## hydrogen interstitial near the interface between monoclinic ZrO₂(001) and amorphous SiO₂, within amorphous SiO₂, 0.7 Å off interface 1, attached to 1 O in charge state q = +1, to 1 Si in charge state q = -1
HISS results
remark: one site in one model; a metastable level in HSE06; the same calculation in HSE06 missed its lab check
transition level above valence band of monoclinic ZrO2 (0/-1): 2.86 eV